DFT results

amorphous In-Zn-O with In:Zn = 2:1, O atom (bonded to 1 In and 2 Zn at 1.94 to 2.05 Å), defect-free, quenched sample 2 by HSE06 on r2SCAN geometries (remark: such values missed their lab check; a learned potential made the glass) => ¹⁷O quadrupolar coupling constant C_Q -5.22 MHz
a-In–Ga–Zn–O with cation ratio In:Ga:Zn = 2:1:1, O atom (bonded to 1 In, 1 Ga and 2 Zn; 3.26 Å from the defect) at an O vacancy (charge 0; the missing O was bonded to 2 In and 2 Zn; nearest metals Zn at 1.6 Å, In at 1.9 Å, In at 2.2 Å, Zn at 2.4 Å and In at 3.5 Å) by LAK on r2SCAN geometries (remark: such values missed their lab check; a learned potential made the glass) => ¹⁷O quadrupolar coupling constant C_Q -1.35 MHz
amorphous Ga2O3, O atom (bonded to 3 Ga; 3.01 Å from the defect) at interstitial H (charge -1; as a hydroxyl; nearest metals Ga at 2.6 Å, Ga at 2.6 Å, Ga at 2.8 Å, Ga at 2.8 Å and Ga at 2.9 Å) by LAK on r2SCAN geometries (remark: such values missed their lab check; a learned potential made the glass; metals trap two of the electrons, and in HSE06 such forms are almost never as stable as charge +1) => ¹⁷O quadrupolar coupling constant C_Q 6.21 MHz
In₂O₃ in the amorphous phase, O atom (bonded to 3 In; 3.12 Å from the defect) at an O vacancy (charge +2; the missing O was bonded to 4 In; nearest metals In at 2.2 Å, In at 2.3 Å, In at 2.3 Å, In at 2.7 Å and In at 3.6 Å) by HSE06 on r2SCAN geometries (remark: such values missed their lab check; a learned potential made the glass; includes a lasting rearrangement of the glass) => ¹⁷O quadrupolar coupling constant C_Q 4.83 MHz
underdense amorphous InGaZnO₄ of density 4.75 g/cm³, O atom (bonded to 3 In; 3.41 Å from the defect) at an O vacancy holding one H (charge -1; as H on metal; the missing O was bonded to 2 In and 1 Ga; nearest metals Ga at 1.9 Å, In at 2.0 Å, In at 2.2 Å, Zn at 3.3 Å and Zn at 3.4 Å) by LAK on r2SCAN geometries (remark: such values missed their lab check; a learned potential made the glass; the structure isn't a minimum in HSE06; metals trap two of the electrons, and in HSE06 such forms are almost never as stable as charge +1) => ¹⁷O quadrupolar coupling constant C_Q 4.92 MHz
a-In–Ga–Zn–O with cation ratio In:Ga:Zn = 1:3:2, O atom (bonded to 2 In and 1 Ga; 2.78 Å from the defect) at an O vacancy holding one H (charge +1; as H on metal; the missing O was bonded to 1 In, 1 Ga and 1 Zn; nearest metals Zn at 1.7 Å, Ga at 2.0 Å, In at 2.6 Å, Ga at 3.1 Å and Ga at 3.2 Å) by r2SCAN (remark: such values missed their lab check; a learned potential made the glass) => ¹⁷O quadrupolar coupling constant C_Q 5.58 MHz, asymmetry parameter of the nuclear quadrupole interaction 0.84
a-In–Ga–Zn–O with cation ratio In:Ga:Zn = 1:1:2, O atom (bonded to 2 In and 1 Zn; to 2 In and 2 Zn without the defect; 1.64 Å from the defect) at interstitial H (charge -1; as a hydroxyl; nearest metals In at 2.5 Å, In at 2.6 Å, Zn at 2.6 Å, Zn at 2.8 Å and In at 2.9 Å) by r2SCAN (remark: such values missed their lab check; a learned potential made the glass; metals trap two of the electrons, and in HSE06 such forms are almost never as stable as charge +1) => ¹⁷O quadrupolar coupling constant C_Q -3.38 MHz, asymmetry parameter of the nuclear quadrupole interaction 0.51
amorphous In-Zn-O with In:Zn = 1:3, O atom (bonded to 1 In and 3 Zn at 1.94 to 2.24 Å), defect-free, quenched sample 3 by HSE06 on r2SCAN geometries (remark: such values missed their lab check; a learned potential made the glass) => ¹⁷O quadrupolar coupling constant C_Q -1.84 MHz
a-In–Ga–Zn–O with cation ratio In:Ga:Zn = 3:1:2, O atom (bonded to 1 In, 1 Ga and 1 Zn; 3.79 Å from the defect) at an O vacancy holding one H (charge +1; as H on metal; the missing O was bonded to 1 In and 3 Zn; nearest metals Zn at 2.0 Å, In at 2.1 Å, Zn at 2.4 Å, Zn at 2.5 Å and Zn at 3.4 Å) by LAK on r2SCAN geometries (remark: such values missed their lab check; a learned potential made the glass) => ¹⁷O quadrupolar coupling constant C_Q 4.54 MHz
a-In–Ga–Zn–O with cation ratio In:Ga:Zn = 4:1:1, O atom (bonded to 2 In and 2 Zn at 1.93 to 2.20 Å), defect-free, quenched sample 4 by r2SCAN (remark: such values missed their lab check; a learned potential made the glass) => ¹⁷O quadrupolar coupling constant C_Q 2.17 MHz, asymmetry parameter of the nuclear quadrupole interaction 0.86
amorphous Ga-Zn-O with Ga:Zn = 1:5, O atom (bonded to 4 Zn at 1.92 to 2.03 Å), defect-free, quenched sample 1 by LAK on r2SCAN geometries (remark: such values missed their lab check; a learned potential made the glass) => ¹⁷O quadrupolar coupling constant C_Q 1.40 MHz
amorphous In-Zn oxide (In:Zn = 5:1), O atom (bonded to 3 In and 1 Zn; to 3 In without the defect; 2.71 Å from the defect) at interstitial H (charge -1; as H on metal; nearest metals In at 1.9 Å, In at 2.0 Å, In at 2.7 Å, In at 2.9 Å and In at 3.4 Å) by LAK on r2SCAN geometries (remark: such values missed their lab check; a learned potential made the glass; usually not the lowest form at this charge; includes a lasting rearrangement of the glass) => ¹⁷O quadrupolar coupling constant C_Q 3.13 MHz
a-In–Ga–Zn–O with cation ratio In:Ga:Zn = 2:2:1, O atom (bonded to 4 In at 2.00 to 2.62 Å), defect-free, quenched sample 4 by LAK on r2SCAN geometries (remark: such values missed their lab check; a learned potential made the glass) => ¹⁷O quadrupolar coupling constant C_Q 4.04 MHz
amorphous In-Ga-O with In:Ga = 1:1, O atom (bonded to 2 In and 1 Ga; 2.90 Å from the defect) at an O vacancy (charge 0; the missing O was bonded to 3 Ga; nearest metals Ga at 1.5 Å, Ga at 1.7 Å, Ga at 2.5 Å, In at 3.0 Å and Ga at 3.3 Å) by r2SCAN (remark: such values missed their lab check; a learned potential made the glass) => ¹⁷O quadrupolar coupling constant C_Q 5.57 MHz, asymmetry parameter of the nuclear quadrupole interaction 0.35
a-In–Ga–Zn–O with cation ratio In:Ga:Zn = 2:1:3, O atom (bonded to 2 In and 2 Zn; to 2 In and 1 Zn without the defect; 3.13 Å from the defect) at an O vacancy holding one H (charge -1; as H on metal; the missing O was bonded to 2 In and 2 Zn; nearest metals Zn at 1.9 Å, In at 1.9 Å, Zn at 2.3 Å, In at 2.6 Å and Zn at 3.7 Å) by LAK on r2SCAN geometries (remark: such values missed their lab check; a learned potential made the glass; it may ionize in a larger cell; metals trap two of the electrons, and in HSE06 such forms are almost never as stable as charge +1; the sign means little, as η is near 1) => ¹⁷O quadrupolar coupling constant C_Q -3.26 MHz
amorphous In-Ga-Zn oxide (In:Ga:Zn = 3:1:1), O atom (bonded to 3 In at 2.07 to 2.08 Å), defect-free, quenched sample 2 by r2SCAN (remark: such values missed their lab check; a learned potential made the glass) => ¹⁷O quadrupolar coupling constant C_Q 5.04 MHz, asymmetry parameter of the nuclear quadrupole interaction 0.13